the (010) CrRh5 surface (space group No. 65) (thickness t = 11.2 Å) was studied in r2SCAN+rVV10, where its density of states within about 0.2 eV of the Fermi level equals 1.115 states/eV per atom, its spin polarisation near the Fermi level equals 27.44 % and its largest spin moment on one atom equals 2.613 μB.
the (010) Pd3Au2Al surface (space group No. 65) (thickness t = 6.2 Å) was studied in HSE06, where its density of states within about 0.2 eV of the Fermi level equals 0.229 states/eV per atom.
Within HSE06, a (110)-cut slab of ScAuZnAl (≈9 Å thick, Zn → Hg substitution at the outermost Zn sites) is found to have a density of states within about 0.2 eV of the Fermi level of 0.298 states/eV per atom.
Within r2SCAN+rVV10, the (100) Pt2Ni2Cu5Al surface (space group No. 5) (thickness t = 4.2 Å) is found to have a density of states within about 0.2 eV of the Fermi level of 0.572 states/eV per atom.
the (11-20) IrRhNi2Al4 surface (space group No. 166) (thickness t = 10.4 Å) was studied in vdW-DF2, where its density of states within about 0.2 eV of the Fermi level equals 0.430 states/eV per atom.
Within WC, the (10-10) Y4Zn3Sn surface (space group No. 166) (thickness t = 4.4 Å) is found to have a density of states within about 0.2 eV of the Fermi level of 0.944 states/eV per atom.
the (110) Sr2Ag surface (space group No. 12) (thickness t = 12.0 Å) was studied in HSE06, where its density of states within about 0.2 eV of the Fermi level equals 0.649 states/eV per atom.
the (110) Ag3Cu7 surface (space group No. 123) (thickness t = 8.0 Å) was studied in PBEsol, where its density of states within about 0.2 eV of the Fermi level equals 0.309 states/eV per atom.
The (010) surface of Sc6NiGa5 (space group Cmmm) (6.9 Å film) was studied in HSE06, where its density of states within about 0.2 eV of the Fermi level equals 0.531 states/eV per atom.
The (001) surface of Cu5Zn6 (space group Immm) (11.3 Å film) was studied in HSE12s, where its density of states within about 0.2 eV of the Fermi level equals 0.234 states/eV per atom.
Within HSE12+SOC, the (001) WMo2Si6 surface (space group No. 69) (thickness t = 13.6 Å) is found to have a density of states within about 0.2 eV of the Fermi level of 0.150 states/eV per atom.
Within r²SCAN, the (010) HfTa2MoC4 surface (space group No. 12) (thickness t = 7.9 Å) is found to have a density of states within about 0.2 eV of the Fermi level of 0.456 states/eV per atom.